- Al₆BAs₇ in R3m, +1.5% biaxial strain in the (0001) plane: DFT (PBEsol) elastic strain energy 4.673 meV per atom, avg. in-plane stress (+ = tension) 2.265 GPa
- tantalum(V) oxide (Ta₂O₅) in C2/m, -2.4% uniaxial strain along [100]: SevenNet-l3i5 (machine-learned potential) (remark: doubtful: it relaxed to a cell whose proportions differ from the given one's by over 8%) elastic strain energy 1.082 meV per atom, uniaxial normal stress (compression negative) -0.774 GPa
- U₂Co₃Si in P6₃/mmc, +3.6% biaxial strain in the (0001) plane, other dimensions held: DFT (r2SCAN) (remark: doubtful) elastic strain energy 39.82 meV per atom, avg. in-plane stress (+ = tension) 11.57 GPa
- Ba₂TcSe₄ in I4/mmm, +1.2% biaxial strain in the (100) plane: PET-OMAD-S (machine-learned potential) elastic strain energy 2.439 meV per atom, avg. in-plane stress (+ = tension) 1.145 GPa